According to r²SCAN, the Ga_{Si} defect in wurtzite-stannite HgCu2SiSe4 (1 of 4 replaced) has an energy of substitution of -0.3 eV. At the r²SCAN level, Pb substituting for Au in B11 TiAu (space group P4/nmm) (1 in 16) shows an energy of substitution of 1.3 eV. At the r²SCAN level, the F_{O} defect in lanthanum tin oxide La5Sn3O (space group Fmmm) (1 of 4 replaced) shows an energy of substitution of 0.5 eV. At the HSE06+D3(BJ) level, the Br_{Se} defect (3-fold site) in Sb3Se4 (space group R-3m) (1 of 16 replaced) shows an energy of substitution of 0.1 eV. According to SevenNet-0 (machine-learned potential), Ga substituting for Al (site 2 of 4) in ScHf3Al8 (space group Cm) (1 in 24) has an energy of substitution of 0.0 eV. According to r2SCAN+D3(BJ)-ATM, the Zn_{Al} defect in calcium aluminum silicide Ca3Al2Si2 (space group C2/m) (1 of 10 replaced) (remark: doubtful: it includes the strain energy of another functional's geometry) has an energy of substitution of -0.1 eV. According to HSE06, the Zn_{Sn} defect in hexagonal SnMn3 (space group P63/mmc) (1 of 6 replaced) (remark: doubtful: it includes the strain energy of another functional's geometry) has an energy of substitution of 0.3 eV. At the r²SCAN level, the Mo_{Cr} defect in scandium chromium oxide ScCrO4 (space group Cmcm) (1 of 6 replaced) (remark: doubtful) shows an energy of substitution of -1.1 eV. At the r2SCAN+D3(BJ) level, N substituting for S (site 8 of 8) in Hf2ZrTiS8 (space group P1) (1 in 16) (remark: doubtful) shows an energy of substitution of 1.9 eV. According to PBEsol, Bi substituting for Cu in La2CuO4 (space group Cmce) (1 in 4) has an energy of substitution of 1.7 eV. According to optB88-vdW, the Y_{Ti} defect in titanium dioxide-II (space group Pbcn) (1 of 8 replaced) (remark: doubtful: it includes the strain energy of another functional's geometry) has an energy of substitution of 1.5 eV. At the r2SCAN+rVV10 level, the Ti_{V} defect (next to 8 V) in V-Rh compound V8Rh (space group I4/mmm) (1 of 24 replaced) shows an energy of substitution of 0.4 eV. At the PET-OMAD-S (machine-learned potential) level, the Mg_{Zn} defect (site 1 of 2) in Ag-Zn-Sn compound Ag6Zn6Sn (space group C2/m) (1 of 12 replaced) shows an energy of substitution of 0.0 eV. At the HSE06 level, the S_{O} defect (site 3 of 3) in brownmillerite-type dicalcium aluminate (1 of 20 replaced) shows an energy of substitution of 3.5 eV. According to r²SCAN, the Na_{Zr} defect (site 1 of 2) in hafnium zirconium tantalum nitride Hf3Zr4TaN8 (space group R-3m) (1 of 8 replaced) has an energy of substitution of 1.1 eV. According to PBEsol, Al substituting for Cu (site 2 of 2) in BaCu3O4 (space group Cmmm) (1 in 12) has an energy of substitution of -4.4 eV. According to HSE06, the Al_{Sn} defect in SnCdCu2S3Se (space group Cm) (1 of 4 replaced) has an energy of substitution of -1.0 eV. At the PBEsol level, the Zn_{As} defect in Cu3AsS4 (space group I-42m) (1 of 5 replaced) shows an energy of substitution of -1.0 eV. At the HSE06 level, Pd substituting for Pt in SrPtAl6 (space group P4/mmm) (1 in 4) shows an energy of substitution of 0.8 eV. At the mBEEF level, the In_{Sn} defect (site 1 of 2) in lead tin telluride PbSn3Te4 (space group Cmmm) (1 of 12 replaced) (remark: doubtful: it includes the strain energy of another functional's geometry) shows an energy of substitution of 0.0 eV. At the PBEsol level, the In_{Ir} defect in calcium iridium oxide Ca4IrO6 (space group R-3c) (1 of 4 replaced) shows an energy of substitution of -1.0 eV. At the PBEsol level, Hf substituting for V in VW2B2 (space group P4/mbm) (1 in 6) shows an energy of substitution of 1.4 eV. According to HSE06, the Fe_{Pt} defect (next to 3 Ca, 3 In, 1 La and 4 Pt) in Ca-La-Pt-In compound CaLaPt4In2 (space group P-6m2) (1 of 16 replaced) (remark: doubtful) has an energy of substitution of 1.9 eV. At the r2SCAN+D3(BJ)-ATM level, the W_{Hg} defect in stannite HgCu2SiTe4 (space group I-42m) (1 of 4 replaced) shows an energy of substitution of 3.4 eV. According to HSE06, the Hg_{In} defect in Y-Ag-In compound Y5Ag2In (space group I4/mcm) (1 of 4 replaced) has an energy of substitution of 0.3 eV. At the LDA level, the Se_{P} defect (site 2 of 2) in In5P3As2 (space group C2/m) (1 of 9 replaced) (remark: doubtful: it includes the strain energy of another functional's geometry) shows an energy of substitution of -1.2 eV. According to PBEsol, the Al_{Si} defect (5-fold site) in lanthanum gold copper silicide La2AuCu4Si3 (space group C222) (1 of 9 replaced) has an energy of substitution of 0.7 eV. According to vdW-DF-C09, the Te_{Se} defect (site 1 of 3) in magnesium zirconium selenide MgZr4Se8 (space group C2/m) (1 of 16 replaced) (remark: doubtful: it includes the strain energy of another functional's geometry) has an energy of substitution of 0.9 eV. According to r²SCAN, the As_{Sb} defect in lutetium gold antimonide Lu3Au3Sb4 (space group I-43d) (1 of 16 replaced) has an energy of substitution of 0.0 eV. At the MS0 level, the Ta_{Zr} defect in Zr2NaAsTe2 (space group R-3m) (1 of 8 replaced) (remark: doubtful: it includes the strain energy of another functional's geometry) shows an energy of substitution of 2.2 eV. According to LDA, the La_{Ba} defect (9-fold site) in orthorhombic barium digermanide (1 of 16 replaced) (remark: doubtful: it includes the strain energy of another functional's geometry) has an energy of substitution of 0.1 eV. At the PET-OMAD-S (machine-learned potential) level, the Bi_{Pb} defect (site 2 of 2) in lithium iridium lead oxide LiIrPb2O6 (space group R3) (1 of 8 replaced) shows an energy of substitution of -0.6 eV.